First-principles data

[HSE06-D3(BJ)//r2SCAN+rVV10] GaP(110) surface without adsorbates, neutral Cd atom on Ga's site, 1.25 nm² simulation cell (remark: r2SCAN+rVV10 missed its lab check; its electronic state is in doubt): segregation energy from the sixth atomic layer to the top atomic layer (negative if favourable) = -0.79 eV, segregation energy from the sixth atomic layer to the second atomic layer (negative if favourable) = -0.24 eV, segregation energy from the sixth atomic layer to the third atomic layer (negative if favourable) = -0.11 eV, segregation energy from the sixth atomic layer to the fourth atomic layer (negative if favourable) = -0.03 eV
[RPBE//r2SCAN+rVV10] InAs(110) surface without adsorbates, neutral Si atom on As's site, 1.57 nm² simulation cell (remark: r2SCAN+rVV10 missed its lab check): segregation energy from the sixth atomic layer to the top atomic layer (negative if favourable) = 0.22 eV, segregation energy from the sixth atomic layer to the second atomic layer (negative if favourable) = 0.02 eV, segregation energy from the sixth atomic layer to the third atomic layer (negative if favourable) = 0.05 eV, segregation energy from the sixth atomic layer to the fourth atomic layer (negative if favourable) = 0.00 eV